Simulation summary

Crystal & Space group & Case & Method & Result & measured \\
\hline
triclinic Ca$_5$Ge$_3$O$_{11}$ & P$\bar{1}$ & - & HSE06 with spin-orbit coupling & theoretical E$_g$ 5.19 eV & - \\
rhombohedral Tb$_7$CoI$_{12}$ & R$\bar{3}$ & - & r²SCAN+rVV10 & mean atomic volume 36.4 Å³ per atom & - \\
tetragonal ZnBeGe$_2$N$_4$ & I$\bar{4}$ & - & HSE06 & HSE06 conduction-band complexity factor 1; minimum eigenvalue of the electron effective mass tensor at the HSE06 level 0.28 m0; HSE06 electron effective mass along the heaviest direction 0.29 m0; HSE06 minimum direct CB1–CB2 splitting near the CBM 0.68 eV; assured electron complexity factor (HSE06) 1; assured DOS mass m$_d$* for electrons from HSE06 0.28 m0 & - \\
triclinic TiSn$_{15}$H$_{64}$ & P1 & (010) slab & r²SCAN+rVV10 & surface energy γ 0.08 J/m² & - \\
Cu2CdGeS4 & I-42m & - & r²SCAN & mass per unit volume 4.62 g/cm3; formation energy ΔE$_{cp}$ relative to the most competing phases -5 meV atom⁻¹; cohesive energy (E$_{coh}$) 3.59 eV/atom & Cu2CdGeS4 (orthorhombic, Pmn21): density 4.6 g/cm³ (from X-ray cell) \\
monoclinic cobalt pyrophosphate & P2$_1$/c & - & r²SCAN+U+rVV10 & heat of formation -2.11 eV/atom & - \\
triclinic La$_{16}$CdNi$_7$Ir$_8$O$_{48}$ & P$\bar{1}$ & - & r²SCAN+U & mean atomic volume 12.6 Å³ per atom & - \\
rhombohedral PtAu$_2$Sn$_4$ & R$\bar{3}$m & - & r²SCAN+rVV10 & mean specific surface energy of the Wulff polyhedron 0.80 J/m²; Wulff area fraction of the main facet family 34 %; flatness of the crystal's equilibrium form 1; elongation of the equilibrium morphology 1.12; ECS sphericity 0.95; formation energy at a particle size of 5 nm -0.075 eV/atom & - \\
orthorhombic ScWB$_3$ & Cmcm & - & r²SCAN & mean atomic volume 9.9 Å³ per atom & - \\
rhombohedral Pt$_4$Cu$_3$ & R3 & - & r²SCAN+rVV10 & mean atomic volume 13.7 Å³ per atom & - \\
spinel cadmium ferrite & Fd$\bar{3}$m & (311) slab & r²SCAN+U+rVV10 & surface energy γ 1.45 J/m² & - \\
AcMg6Au4 & P-6m2 & neutral Mg vacancy, Mg-rich & r²SCAN & defect formation enthalpy ΔH$_f$ 1.27 eV & - \\
cubic nickel & Fm$\bar{3}$m & - & r²SCAN & mass per unit volume 9.26 g/cm3; cohesive energy (E$_{coh}$) 4.65 eV/atom; density of states at the Fermi level 1.179 per eV per atom & density 8.9 g/cm³ (fcc, 298 K), cohesive energy 4.45 eV per atom (fcc, sublimation energy) \\
monoclinic Y$_8$MnTi$_4$Sn$_3$O$_{28}$ & P2/m & - & r²SCANh & heat of formation -3.27 eV/atom & - \\
trirutile-type magnesium tantalate & - & (110) slab & r²SCAN & semilocal EA 4.45 eV; ionisation energy I at the semilocal level 7.86 eV & - \\
D03 Fe3Co & Fm-3m & - & r²SCAN & bulk modulus 202 GPa & - \\
Cr2NbO8 & C2/m & (001) surface & r²SCAN+rVV10 & surface energy γ 0.21 J/m² & - \\
rhombohedral Sb$_8$Se$_3$ & R$\bar{3}$m & - & r²SCAN+rVV10 & mean atomic volume 29.3 Å³ per atom & - \\
rhombohedral MgZnTeSe & R3m & - & HSE06 & theoretical E$_g$ 2.48 eV & - \\
wolframite-type manganese molybdate & P2/c & (010) slab & r²SCAN+U & ionization energy 6.06 eV & - \\
Ca7Ag16GaTe16 & P-3m1 & - & HSEsol & mean atomic volume 26.3 Å³ per atom & - \\
orthorhombic La$_3$Ru & Pnma & (010) slab & r²SCAN & electron work function 2.62 eV & - \\
orthorhombic Tb$_2$Ni$_2$Zn & Immm & (011) slab, spin polarisation off & r²SCAN & electron work function 2.92 eV & - \\
BaNbO2N & P4/mmm & (201) surface & r²SCAN+rVV10 & surface energy γ 1.10 J/m² & - \\